Calculated properties

G₀W₀@r2SCAN + r2SCAN relaxation energies run on luzonite-type Ga₀.₇₅Al₀.₂₅As, Ni interstitial defect (Niᵢ), alloy with ordered site occupancies (remark: a lower state may be missing; less sure for a partly filled d or f shell; not converged with the cell's size; not checked against measurements) finished: (+/0) CTL above the VBM = 0.55 eV